Computed values

According to PBEsol ΔSCF on HSE06 geometries, a Si atom (bonded to 1 O at 1.62 Å, 1 N at 1.75 Å and 2 Si at 2.30 to 2.39 Å; 1.8 Å from the defect's centre; 0.8 Å into the Si0.75Ge0.25 from the interface) at an N dangling bond (backed by two Si) (charge 0; spin moment 1 μB; 0.2 Å into the Si0.75Ge0.25 from the interface) in a stack of nitrided SiO2 on Si0.75Ge0.25(110) pseudomorphically strained to Si (remark: atoms' shifts narrowly missed their lab check; one small model of the interface; the defect has rebonded away from its first site; the frozen core made Si's shifts 12% too large in test molecules) has a ΔE_init(Si 2p) relative to the mean binding energy inside defect-free Si0.75Ge0.25 of 0.58 eV and a final-state shift ΔE_fin(Si 2p) relative to the defect-free Si0.75Ge0.25 interior mean of 0.61 eV.